{"formula": "BaCaSc4O8", "sg": "F-43m", "xc": "B3LYP", "computed minimum direct band gap [eV]": 5.843}